Calculated properties

Si7C (P-43m) by derived from Boltzmann transport at a constant relaxation time (r²SCAN's bands fitted to HSE06's, with spin-orbit coupling), and from Boltzmann transport with scattering in proportion to the density of states (r²SCAN's bands fitted to HSE06's, with spin-orbit coupling) -> thermopower of the undoped material at 300 K on which the two transport models agree -44 μV/K
rhombohedral Hf4Te3Se5 (R3m) by derived from Boltzmann transport at a constant relaxation time (r²SCAN's bands fitted to HSE06's, with spin-orbit coupling), and from Boltzmann transport with scattering in proportion to the density of states (r²SCAN's bands fitted to HSE06's, with spin-orbit coupling) -> thermopower of the undoped material at 300 K on which the two transport models agree 2 μV/K